Simulation summary

orthorhombic Ti3MoSi4 (010) surface in Cmc21, 9.9 Å thick film | r2SCAN+SOC | electronic density of states near the Fermi level (within about 0.2 eV): 0.677 states/eV per atom
A15 Fe (001) surface, 5.0 Å thick film | hybrid DFT (HSE06) | work function φ: 3.74 eV; vs observed: Fe (Im-3m): work function 4.4 eV ((001) face, approximate value)
cubic Zn3N2 in Ia-3, germanium-for-zinc substitution, sublattice concentration 1/24 | DFT (r2SCAN) | lattice parameter a: 9.770 angstrom | average nearest-neighbor distance at the 4-coordinate dopant site: 1.907 angstrom | ΔV/V (per-atom volumes): 1.672 %
BaAl2Te4 in P4/nbm, (101) surface, 10.5 Å film | WC (remark: doubtful: the cells may differ in a second way, such as a distortion that only some of them made, so their differences needn't come from the stated change) | ionization energy: 5.05 eV
Ca3YZr2N6, (010)-cut slab, thickness ≈ 10 Å, indexed as {11-20} in the underlying hexagonal cell | hybrid DFT (HSE06) | electronic density of states near the Fermi level (within about 0.2 eV): 0.370 states/eV per atom
orthorhombic Ba3Au4 in Immm | hybrid DFT (HSE06) (remark: doubtful: it includes the strain energy of another functional's geometry) | formation energy from the elements: -0.70 eV per atom
triclinic In3Ga2AlAs6 in P1 | DFT (r2SCAN) | lattice parameter a: 5.874 angstrom | b-axis length: 7.227 angstrom | lattice parameter c: 8.333 angstrom
layered LiRhO2, neutral rhodium antisite on the lithium site, 28-atom host supercell | DFT (r2SCAN) | calculated largest eigenvalue gap in the neighborhood of the Fermi level: 0.861 eV | calculated energy of the lowest unoccupied state relative to the highest occupied state: 0.861 eV
tetragonal AuCu3Al2 (001) surface in I41/amd, 11.5 Å thick film | HSE12s | work function φ: 4.49 eV
LiH3N3C3O3Cl in R3m, neutral H vacancy, 28-atom cell, from the pure elements | DFT (PBEsol) | defect formation energy: 3.07 eV
rhombohedral SnGeO3 in R-3, 2D form, thickness of 2 layers | hybrid DFT (HSE06) | ionization energy: 5.55 eV
Hf2NbVN4 in Cm, (010) surface, 4.7 Å film | r2SCAN+D3(BJ) | electronic density of states near the Fermi level (within about 0.2 eV): 0.486 states/eV per atom
rhombohedral RuRh2Pd (11-20) surface in R-3m, 4.0 Å thick film | DFT (r2SCAN) | surface energy σ: 2.47 J/m²
LaAuZn2Si in C2, Sb substituting for Si, 1 in 5 | DFT (r2SCAN) | lattice parameter a: 6.094 angstrom | b-axis length: 10.72 angstrom | lattice parameter c: 4.290 angstrom | average nearest-neighbor distance at the 5-coordinate dopant site: 2.786 angstrom | ΔV/V (per-atom volumes): 2.730 %
cubic UN in Fm-3m | MACE-MPA-0 (machine-learned potential) | compression modulus: 203 GPa; vs observed: bulk modulus 203 GPa
Zr8C3N4O in R-3m, B substituting for C, 1 in 6 | DFT (r2SCAN) | electronic density of states near the Fermi level (within about 0.4 eV): 0.256 states/eV per atom
AgHg2AlS4 in I-42m | DFT (r2SCAN) | electron effective mass m*: 0.14 m₀
VCo2Ga3 in P4/mmm, neutral V-on-Co antisite, 24-atom cell | r2SCAN+rVV10 (remark: doubtful) | electronic density of states near the Fermi level (within about 0.4 eV): 0.498 states/eV per atom | spin polarisation in the vicinity of the Fermi level: 6.30 % | total spin magnetic moment of the cell: 7.015 μ_B | highest spin moment of any atom: 1.778 μ_B
orthorhombic YLu3Sc4In4O2 in Amm2 | SevenNet-0 (machine-learned potential) | shear modulus (VRH average): 20.48 GPa | Young's modulus (Voigt–Reuss–Hill average): 56.17 GPa | frequency of the highest optical mode at Γ in the computed cell: 327.1 cm-1 | mixing energy relative to Y2Sc2In2O and Lu2Sc2In2O in the I4/mmm structure: -4.825 meV per atom | ν_H: 0.371 | longitudinal sound velocity v_l (polycrystalline): 3.840 km s⁻¹
tetragonal ScPd2Ag in P4/mmm | hybrid DFT (HSE06) | electronic density of states near the Fermi level (within about 0.4 eV): 0.289 states/eV per atom
CsAlH2 in Cmcm, (100) surface, 11.9 Å film | DFT (PBEsol) | calculated smallest valence-to-conduction band gap at the same k-point: 0.486 eV
MgCdZn3Te5 in R3m | DFT (PBEsol) | atomic volume: 30.2 Å³ per atom
rhombohedral La2PAs in R-3m | PET-OMat-S (machine-learned potential) | C44: 50.51 GPa | ν_H: 0.262 | longitudinal sound velocity v_l (polycrystalline): 4.610 km s⁻¹ | v_t (polycrystal): 2.618 km s⁻¹ | θ_D^el: 283.1 K
monoclinic Ge6Si5C in Pm | GFN1-xTB (tight binding) | electronic density of states near the Fermi level (within about 0.4 eV): 0.113 states/eV per atom
GaAl3PAs3 in P3m1, neutral Al vacancy (next to 4 As), 32-atom cell | DFT (PBEsol) (remark: doubtful: the moment doesn't fit the electron count, so bands are partly filled on this k-mesh) | total spin magnetic moment of the cell: 1.109 μ_B | highest spin moment of any atom: 0.190 μ_B
orthorhombic ZnSiO3 in Ibam | CAM-B3LYP+SOC | calculated largest eigenvalue gap in the neighborhood of the Fermi level: 8.490 eV | calculated energy of the lowest unoccupied state relative to the highest occupied state: 8.490 eV
Sr2LaTaO6 in P21/c, Sc substituting for La, 1 in 4 | DFT (r2SCAN) | lattice parameter a: 5.856 angstrom | b-axis length: 5.966 angstrom | lattice parameter c: 10.16 angstrom | average nearest-neighbor distance at the 6-coordinate dopant site: 2.164 angstrom | ΔV/V (per-atom volumes): -3.280 %
NbPd2 in Fmmm | DFT (r2SCAN) | atomic volume: 15.9 Å³ per atom
tetragonal Fr2SnI4 (100) surface in I4/mmm, 9.2 Å thick film | PET-MAD-S 1.6+D3(BJ) (machine-learned potential) | surface energy σ: 0.20 J/m²
tetragonal Si3C2Ge in P-4m2, neutral fluorine interstitial defect, pure-element reservoirs, 48-atom supercell | r2SCAN+D3(BJ)+SOC (remark: doubtful: it includes the strain energy of another functional's geometry) | defect formation energy: -1.97 eV
cubic Ti6CSb2 (111) surface in Fm-3m, 19.1 Å thick film | PET-MAD-S 1.6 (machine-learned potential) | surface energy σ: 1.35 J/m²
orthorhombic Mg4As2N in Fmmm | DFT (PBEsol) | calculated band-gap energy: 0.00 eV